Computed values

Within r2SCAN+rVV10, an F atom (in C4F4; bonded to C; F-C 1.34 Å; one of 2 alike) of reacted hexafluorobutadiene (split into C4F4 (on Hf and O) and 2 × F (on Hf)) on HfO2(001) (monoclinic, clean surface) (adsorbed at an areal density of 0.95/nm²) (remark: the surface is metastable, as it has a lower form; other products may be lower) is found to have a height z (z = 0 at the top heavy atom of the adsorbate-free surface) of 2.8 angstrom.

Within harmonic transition-state theory on optB88-vdW//rev-vdW-DF2, the reaction Ir(hfac)(CO)* → Ir(hfac)* + CO* on Ir(100) (hfac: hexafluoroacetylacetonate) (remark: the same calculation in rev-vdW-DF2 missed its lab check on barriers; a bond is so stretched that an adsorbate may be little more than its pieces; the barrier may be far too high, as the path may not begin at the reactant's lowest pose) is found to have a base-10 logarithm of the forward reaction rate constant in s⁻¹ at 200 °C of 8.6, a base-10 logarithm of the forward reaction rate constant in s⁻¹ at 300 °C of 9.3 and a base-10 logarithm of the forward reaction rate constant in s⁻¹ at 400 °C of 9.8.

the aqueous conversion of [Hf(C4H4O4)(OH)2(H2O)2] (octahedral, singlet, ligand bound by 2 carboxyl O) to [Hf(C4H4O4)(OH)2(H2O)3] (pentagonal bipyramidal, singlet, ligand bound by 2 carboxyl O) (balanced by liquid water; ligand, in any protonation state: succinate) was studied in PBE0-D3(BJ)/SMD//B3LYP-D4 with no outer waters (remark: not checked against measurements), where its standard Gibbs energy change (ΔG°, 25 °C) equals 27.0 kJ/mol.

H_i in a-Ga-Zn-O (Ga:Zn = 1:1) (162-atom model no. 7, EF = E_CBM, chemical potential from ½H2) was studied in HISS (remark: a learned potential made the glass; not checked against measurements), where its lowest defect formation energy over all sites, charge state +1 equals -0.07 eV.

A surface Ta atom (bonded to 5 N, and to Cl of the adsorbate; 0.5 Å below the adsorbate-free surface's top heavy atom) beside reacted SiH3Cl (split into SiH2 (on N and Ta), H (on Ta) and Cl (on Ta)) on bare cubic TaN(100), distorted (coverage 0.65 per nm²) was studied in PBEsol ΔSCF on r2SCAN+rVV10 geometries (remark: its lab check passed, but had no case like this; the thin slab distorts; the surface is metastable, as it has a lower form; the slab is probably too thin, so it may be 0.4 eV off; other products may be lower), where its Ta 4f7/2 CLS relative to the substrate component equals -0.08 eV.

a single oxygen vacancy near the interface between (100)-oriented orthorhombic Hf0.5Zr0.5O2 and the amorphous Al2O3 beneath it (2.3 Å into the amorphous Al2O3 from interface 1, total charge 0, reaction: the O vacancy + H2 → 2 H on its cations) was studied in r²SCAN (remark: one path at one site in one model; only H's modes are counted; not checked against measurements), where its ZPE correction to the forward barrier (H) equals -0.061 eV, its ΔE_ZPE‡ (forward, D) equals -0.043 eV, its zero-point shift of the backward barrier, protium equals -0.034 eV, its ZPE correction to the reverse activation energy (D) equals -0.024 eV, its ΔZPE of reaction for H equals -0.027 eV and its change in reaction energy due to zero-point energy, deuterated equals -0.019 eV.

Within HSE06 ΔSCF on r2SCAN+rVV10 geometries, an Al atom (bonded to 3 Cl, and to O of the surface) of intact adsorbed AlCl3 on AlN(10-10) with one OH adsorbed at each top-layer Al site and one H at each top-layer N site (adsorbed at an areal density of 1.08/nm²) (remark: not checked against measurements; the surface is metastable, as it has a lower form; a bond of the surface opens) is found to have a XPS chemical shift of Al 2p3/2 vs. Al bonded to 3 Cl in AlCl3(g) of -3.69 eV.

Within r²SCAN, B in place of Si at the coincident-lattice interface between the Si-terminated (111) face of NiSi2 and the N-terminated (111) face of TiN (1 solute per 0.88 nm², 7:12 surface unit cell match, twist angle 10.9°, TiN strain -2.8% and -2.8%) (remark: this method missed its lab check; an idealized interface, with no sites tried inside the TiN; the conductor would break within itself first; the fracture surfaces are metastable) is found to have a solute-induced change in the work of separation per solute atom in the Rice-Wang model, solute on the TiN side after fracture (negative = embrittling) of -1.22 eV and a solute effect on work of separation, ΔW_sep per unit area, solute on the TiN cleavage surface of -0.22 J/m2.

Within GGA-PBEsol, the band of the C-C stretch of CH bonded to two C and Ru (mixed with the bend of CH bonded to two C and Ru; the 2nd highest in wavenumber of 3 such; one mode per cell) at the reacting site after the step Si-H* + Ru(EtCp)(dmpd) → Si-Ru(EtCp)* + Hdmpd (dmpd = 2,4-dimethylpentadienyl) on H-saturated Si(100)-2×1 (two H per dimer, one on each Si) (1.2 nm² supercell) (remark: not checked against measurements; the product may have lower forms) is found to have an out-of-plane IR intensity per cell of 1.0 km/mol.

Within HSE, an added Si atom (bonded to 1 H at 1.45 Å, 2 N at 1.71 Å and 1 Si at 2.29 Å; 5.8 Å into the amorphous Si3N4 from the interface) at interstitial Si (charge -2; 5.8 Å into the amorphous Si3N4 from the interface) in a stack of SiO2 on Si3N4 (remark: one small model of the interface; includes a wider rearrangement of the stack; a bond of the stack has broken) is found to have a ground-state intrinsic atomic orbital (IAO) charge on the silicon atom of 0.87 e.

Within DLPNO-CCSD(T)/CBS//B3LYP-D4 plus ωB97M-V/SMD solvation, aqueous Si–O hydrolysis (cluster: SiF3-OSiH3, model for: SiO2, reagent: H2O, assisting species: HF) (3 extra explicit H2O, [etchant] = 1 M, associative pathway) (remark: this method missed its lab check; another of the molecules may react from a side branch more easily) is found to have an activation free energy at 25 °C (largest rise from the reactants or any earlier minimum) of 56.1 kJ/mol.

Within RPBE//rev-vdW-DF2, an atom of chlorine bound to the aluminum-terminated (110) face of Al3Ta already covered with 4.3 iodine atoms per square nanometer (1.4 nm² surface supercell) (remark: the same calculation in rev-vdW-DF2 missed its lab check on clean surfaces) is found to have an energy of adsorption (negative = exothermic) of -2.47 eV and a coverage-induced change in adsorption energy from the clean surface (positive if weaker) of 1.07 eV.

A vacancy–In defect pair (V_Ga–In_Ga) in β-Ga2O3 (C2/m) (charge -2, spin 1/2, on the Ga site with 4 O at a mean 1.84 Å and the Ga site with 6 O at a mean 2.00 Å, about Cs symmetry, nucleus: Ga with 6 O at 1.93 to 2.06 Å, part of the defect, 3.59 Å from the atom with the most spin) was studied in HSE, where its ⁶⁹Ga nuclear quadrupole coupling eQV_zz/h equals 10.0 MHz, its asymmetry parameter η equals 0.41 and its integrated spin magnetization in the atom's Voronoi volume equals 0.000 electrons.

Within G0W0@ωB97X-D3(BJ)//ωB97X-D3(BJ), gaseous SiF3Br (name: bromotrifluorosilane) (remark: not checked against measurements) is found to have a negative of the energy of occupied level 8 relative to vacuum, counted from the highest, degenerate levels grouped of 20.7 eV, a negative of the energy of occupied level 9 relative to vacuum, counted from the highest, degenerate levels grouped of 25.5 eV, a negative of the energy of occupied level 10 relative to vacuum, counted from the highest, degenerate levels grouped of 38.3 eV and a negative of the energy of occupied level 11 relative to vacuum, counted from the highest, degenerate levels grouped of 39.1 eV.

Within PBEsol on r2SCAN geometries, an additional silver atom in the amorphous Si2N2O matrix (q = -1, EF = Eg/2 above the VBM, average of the lowest-energy sites of all cells) (remark: not checked against measurements; a learned potential made the glass; the guest binds to a flaw of the glass in some cells) is found to have an incorporation energy with respect to bulk Ag of 2.25 eV and a solution energy relative to a free Ag atom of -0.83 eV.

Within r2SCAN on r2SCAN+rVV10 geometries, one H2O molecule in glassy La2Si2O7 (at one cell's bottleneck, in a ring of 2 La, 4 Si and 6 O atoms, centred 1.7 Å from the nearest atom of the undisturbed glass, closest contact H to O 1.52 Å) (remark: not checked against measurements; a learned potential made the glass; for the intact gas, which may also react with the glass; a lower path may be missing) is found to have a percolation barrier for permeation through the glass, measured from the free gas of 1.17 eV.

the displacement of one H2O from [Au(C2H3O2)(H2O)] by C2H3O2⁻ to yield [Au(C2H3O2)2]⁻ in water (ligand, in any protonation state: acetate) was studied in ωB97M-V/SMD//B3LYP-D4 with 12 explicit outer waters plus a DLPNO-CCSD(T) correction found without them (remark: the same calculation in ωB97M-V/SMD missed its lab check; the method's mean absolute error on like measurements is 2.3 log units), where its log10 of the stability constant at 25 °C equals 2.4.

Within TASK, an O vacancy with added 2 H near the interface of amorphous Al2O3 on ZnO(11-20) (distance from interface 1 into the ZnO: 0.5 Å) (remark: one site in one model; a metastable level in HSE06; the passivant doesn't stay bonded at the defect; a nearby site is lower; a lower state of another sort isn't counted; the same calculation in HSE06 missed its lab check) is found to have an energy of the +4/+3 transition level relative to the valence-band edge of ZnO of 0.97 eV.

Within r²SCAN, a Ga atom (bonded to 6 O; 3.74 Å from the defect) at an O vacancy holding one H (charge -1; as H on metal; the missing O was bonded to 1 In and 2 Ga; nearest metals Ga at 1.6 Å, Ga at 2.0 Å, In at 2.2 Å, Ga at 3.3 Å and Ga at 3.3 Å) in amorphous indium gallium oxide with an atomic In:Ga ratio of 1:5 (remark: not checked against measurements; a learned potential made the glass; metals trap two of the electrons, and in HSE06 such forms are almost never as stable as charge +1; without the cell's charged background, about 0.2 eV higher per unit of positive charge; with the core hole its sign may differ) is found to have an initial-state gallium 1s core-electron binding energy minus its mean value in the film without defects of -0.22 eV and an initial-state Ga 1s core-level shift (CLS) from the same atom's binding energy in the pristine structure of 0.05 eV.

An ordered monolayer of the thiol C10H5F17S (R-SH → RS* + ½ H2, R = 1H,1H,2H,2H-perfluorodecyl) on bare Ti(0001) surface (3.37 molecules/nm², 1 per cell) was studied in rev-vdW-DF2 (remark: not checked against measurements; r2SCAN+rVV10's magnetism here may be an artefact; without spin, though the layer may be magnetic), where its ΔE_rxn per molecule (vs uncoated surface + gas, negative if favourable) equals -3.34 eV and its SAM formation energy per area vs the unfunctionalized surface and gas-phase precursor (favorable when negative) equals -11.2 eV/nm².

Within r²SCAN, Pd replacing Al (Pd_Al) in MgAl2O4 spinel (Fd-3m) is found to have a net atomic charge of Pd from Bader analysis, defect charge state +1 of 1.47 e, a net atomic charge of Pd from Bader analysis, defect charge state 0 of 1.21 e, a net atomic charge of Pd from Bader analysis, defect charge state -1 of 0.94 e, a net atomic charge of Pd from Bader analysis, defect charge state -2 of 0.45 e and a net atomic charge of Pd from Bader analysis, defect charge state -3 of -0.24 e.

Within HISS, interstitial-type C defect near the boundary of non-crystalline Al2O3 on non-crystalline InGaZn4O7 (1.3 Å into the amorphous Al2O3 from interface 2, bonded to 2 O + 1 Zn at charge +2, bonded to 1 Al + 1 In + 2 O at charge 0, Fermi level at the VBM of amorphous InGaZn4O7, against graphite) (remark: one site in one model; not converged with the cell's size; its depth differs with its charge; not checked against measurements) is found to have a defect formation energy in charge state +2 of -2.60 eV.

thermal ALD of TiSi on Si-terminated TiSi(210) (axes b < c < a) from Ti(C6H6)2, then SiH3Cl (doses: 10 Pa for 2 s then 100 Pa for 10 s, with 5 s purges) was studied in a mean-field microkinetic model on r2SCAN+rVV10//rev-vdW-DF2 (worse than guessing on published processes) (remark: this model missed its lab check; the model has no sink for the precursor's carbon, so any that stays limits growth; no growth of TiSi, with solid SiC favoured; that may be false, as this functional puts deposition too far uphill), where its net areal density of Si atoms added per cycle at 100 °C equals 0.00 atoms/nm², its net areal density of Ti atoms added per cycle at 100 °C equals 0.00 atoms/nm², its net areal density of Si atoms added per cycle at 200 °C equals 0.00 atoms/nm², its net areal density of Ti atoms added per cycle at 200 °C equals 0.00 atoms/nm², its net areal density of Si atoms added per cycle at 300 °C equals 0.00 atoms/nm² and its net areal density of Ti atoms added per cycle at 300 °C equals 0.00 atoms/nm².

the first transition state in the aqueous oxidation of the Si-Si bond of SiH(OH)2-SiH3 (a cluster model of silicon) by H2O2 with HF (3 further explicit waters, etchant at 1 mol/L, its parts already together, multistep oxidation; at this point: Si-O forms and H transfer) was studied in B3LYP-D4/C-PCM, where its length of the Si–Si bond to the leaving group equals 2.356 angstrom, its imaginary frequency magnitude equals 533 cm^-1, its length of the forming Si–O bond equals 1.981 angstrom and its angle between the forming bond and the leaving-group bond equals 87 deg.